Calculated properties

harmonic transition-state theory on optB88-vdW//rev-vdW-DF2 gives H₂O* + Cl* → HCl* + OH* on the Si-terminated HfSi(210) surface (b < c < a) (remark: the same calculation in rev-vdW-DF2 missed its lab check on barriers; freeing the products takes more than this barrier; no saddle was found on the path; a reactant or product has no intact minimum) a log10 of the forward rate coefficient in s⁻¹ per surface site at 200 °C, for unit coverages of the reactants of 3.1, a log10 of the forward rate coefficient in s⁻¹ per surface site at 300 °C, for unit coverages of the reactants of 5.1 and a log10 of the forward rate coefficient in s⁻¹ per surface site at 400 °C, for unit coverages of the reactants of 6.5.
DFT-PBEsol gives the band of the C-C stretch of CH bonded to two C and Ru (mixed with the bend of CH bonded to two C and two Ru; the 4th highest in wavenumber of 4 such; one mode per cell) at the reacting site after the step RuCp2 → C10H9Ru* + H* (RuCp2 dissociates at a C-H bond of a ring) on pristine Ru(0001) slab (1.0 nm² supercell) (remark: such values missed their lab check in r2SCAN+rVV10; the product may have lower forms) a harmonic frequency ω of 1046 cm^-1.